Computed values

## a-ZnO-SnO2-Ga2O3 (38.3 mol% SnO2 and 9.3 mol% Ga2O3, balance ZnO)
r2SCAN results
remark: a learned potential made the glass
static relative permittivity εr: 14.0

## a-Sb49Se27Te24
r2SCAN results
remark: a learned potential made the glass
static relative permittivity εr: 44.0

## a-Se46As41S13
r2SCAN results
remark: a learned potential made the glass
static relative permittivity εr: 10.5

## a-HfO2-La2O3-SiO2 (34.7 mol% SiO2 and 19.8 mol% La2O3, balance HfO2)
r2SCAN results
remark: a learned potential made the glass
static relative permittivity εr: 16.8

## a-Si0.54C0.15N0.31 (mass density 2.552 g cm⁻³)
r2SCAN results
remark: a learned potential made the glass
static relative permittivity εr: 12.3

## a-Ge50Te37Si13
r2SCAN results
remark: a learned potential made the glass
static relative permittivity εr: 21.4

## a-ZrO2-Al2O3-SiO2-HfO2 (12.4 mol% Al2O3, 9 mol% SiO2 and 7.9 mol% HfO2, balance ZrO2)
r2SCAN results
remark: a learned potential made the glass
static relative permittivity εr: 18.9

## a-Nb2O5-Al2O3-HfO2 (27.7 mol% Nb2O5 and 26.2 mol% Al2O3, balance HfO2)
r2SCAN results
remark: a learned potential made the glass
static relative permittivity εr: 15.4

## a-GeO2-Ta2O5 (33.3 mol% Ta2O5, balance GeO2)
r2SCAN results
remark: a learned potential made the glass
static relative permittivity εr: 11.5

## a-Si0.82Zr0.18OxNy (N/(N+O) = 0.31)
r2SCAN results
remark: a learned potential made the glass
static relative permittivity εr: 7.83

## amorphous Al38Hf34Ta28 oxide
r2SCAN results
remark: a learned potential made the glass
static relative permittivity εr: 14.7

## a-La2O3-Al2O3-TiO2-Nb2O5 (19.8 mol% Al2O3, 19.8 mol% TiO2 and 7.2 mol% Nb2O5, balance La2O3)
r2SCAN results
remark: a learned potential made the glass
static relative permittivity εr: 20.0

## amorphous Al39La33Hf21Si7 oxide
r2SCAN results
remark: a learned potential made the glass
static relative permittivity εr: 17.1

## amorphous Nb58Ti30Ge12 oxide
r2SCAN results
remark: a learned potential made the glass
static relative permittivity εr: 22.3

## a-ZnO-In2O3-Ga2O3-SnO2 (18.5 mol% SnO2, 13.6 mol% In2O3 and 9.9 mol% Ga2O3, balance ZnO)
r2SCAN results
remark: a learned potential made the glass
static relative permittivity εr: 15.1

## a-Ge28Te27Ga23Se22
r2SCAN results
remark: a learned potential made the glass
static relative permittivity εr: 18.3